Si3 Sn5 [P1], biaxial ε_∥ = -1.6%, (001) plane
functional: SevenNet-0 (machine-learned potential)
energy relative to the unstrained cell: 2.585 meV/atom
mean in-plane stress, positive in tension: -0.934 GPa

BaFe2S4 [I4/m], -0.5% uniaxial strain along [001]
functional: MACE-MPA-0 (machine-learned potential)
energy relative to the unstrained cell: 0.161 meV/atom
uniaxial stress, positive in tension: -0.505 GPa

Al1 Ga2 N4 Y1 [Pm], uniaxially strained by +1.6% along [100], zero transverse strain
functional: DFT-PBEsol
energy relative to the unstrained cell: 2.311 meV/atom
uniaxial stress, positive in tension: 3.838 GPa

HfN [P63/mmc], -1% biaxial strain in the (0001) plane
functional: PW91
remark: doubtful: it includes the strain energy of another functional's geometry
energy relative to the unstrained cell: 12.81 meV/atom

Mo1 O6 W1 [P4/n], uniaxially strained by +2% along [100], zero transverse strain
functional: PET-OMat-S (machine-learned potential)
energy relative to the unstrained cell: 2.363 meV/atom
uniaxial stress, positive in tension: 2.312 GPa

As4 Ga2 In3 P1 [Imm2], shear strain of +4.5% between the [001] and [010] directions
functional: DFT (LDA)
energy relative to the unstrained cell: 6.851 meV/atom
shear stress: 1.938 GPa

Na1 Nb1 O3 [Pna21], biaxially strained by +3% in the (001) plane, cell otherwise fixed
functional: DFT (LDA)
energy relative to the unstrained cell: 15.82 meV/atom
mean in-plane stress, positive in tension: 7.052 GPa

TiO2 [Pnma], +1.5% biaxial strain in the (001) plane
functional: Buckingham (force field)
remark: doubtful: it relaxed to a cell whose proportions differ from the given one's by over 8%
energy relative to the unstrained cell: 2.781 meV/atom
mean in-plane stress, positive in tension: 1.750 GPa